Computed values

Compound & Space group & System & Theory & Voronoi spin population of the atom [electrons] \\
\hline
monoclinic HfO2 & P21/c & Sr on Hf's site next to Zr on Hf's site, charge -1, spin 1/2, about C1 symmetry, nucleus: Hf with 7 O at 2.04 to 2.21 Å, 3.09 Å from the atom with the most spin & r2SCAN on HSE06 geometries & -0.004 \\